monoclinic ZrO2 (P21/c), Sn on Zr's site, in its lowest form at each charge by DD-r2SCAN (remark: not checked against measurements) => E(0/-2) - E_VBM 5.01 eV, linear pressure coefficient of ε(0/-2) − E_VBM 51 meV/GPa, d(EC − ET)/dp, 0/-2 level -50 meV/GPa
OH-terminated amorphous Al2O3 (7.2 OH nm⁻²), reaction Mo(CO)6 → Mo(CO)5* + CO at a full inhibitor layer of butyl(dimethylamino)dimethylsilane (bound by SiMe2(nBu)(NMe2) + H* → SiC6H15* + C2H7N; 2.7 per nm²), less one molecule per cell,, supercell area 1.11 nm², p_gas = 10 Pa by transition-state theory on rev-vdW-DF2//r2SCAN+rVV10 (remark: not checked against measurements; one patch of a glass that a learned potential made; the reference layer relaxed to a lower form; the slab has a lower form; with estimated vibrations) => Arrhenius activation energy referenced to the adsorbed state at 250 °C 1.87 eV, common logarithm of the forward reaction rate coefficient (per second, from the adsorbed state) at 250 °C -5.8, log10 of the back-reaction rate constant in s⁻¹ at 250 °C 4.3, log10 of the fraction of impinging molecules that react at 250 °C -19.4
gas-phase reaction Ti(iBu)(OMe)3 → Ti(OMe)3 + iBu by a collision-limit estimate on r2SCAN-D4//PBE0-D3(BJ) (remark: not checked against measurements) => log₁₀ of the upper-bound high-pressure-limit rate coefficient in s⁻¹ at 200 °C -2.9, log₁₀ of the upper-bound high-pressure-limit rate coefficient in s⁻¹ at 300 °C 1.5, log₁₀ of the upper-bound high-pressure-limit rate coefficient in s⁻¹ at 400 °C 4.5
aluminum (Al) (Fm-3m, cubic), B-steps, running along a close-packed direction with triangular microfacets, on the (111) surface, non-reconstructed (331) vicinal slab, 1 ML step height, 5.7 Å terrace width by DFT-PBEsol => decrease in step formation energy per step period upon structural relaxation 27 meV, number of extra broken bonds per step period relative to the terraces (3.41 Å cutoff) 2, translational period parallel to the ledge 2.84 Å, height of the surface step 2.32 Å
gaseous Ni(PH3), name: (phosphine)nickel by B2GP-PLYP-D3(BJ)//ωB97X-D3(BJ) (remark: not checked against measurements; the double hybrid and the other functionals disagree) => vertical ionization energy 7.37 eV, EA (adiabatic) -0.83 eV
initially bare monoclinic HfO2(-111), after replacing 1.5 O per nm² by 2 Br each, 1.31 nm² cell by RPBE//r2SCAN+rVV10 => surface-modification-induced change in vacuum level relative to the electrostatic potential at the slab center 0.70 eV
the gas-phase dissociative electron attachment e⁻ + NH2OH → H2NO + H⁻, parent molecule: hydroxylamine by ωB97M-V//ωB97X-D3(BJ) (remark: not checked against measurements) => thermochemical threshold at 0 K 2.39 eV
CHCHC(O)CHCC* + O* -> CCHC(O)CHCC* + OH* on Rh (211) by r2SCAN+rVV10//rev-vdW-DF2 (remark: not checked against measurements; the slab's lower magnetic state isn't used) => ΔrE for separately adsorbed species -0.33 eV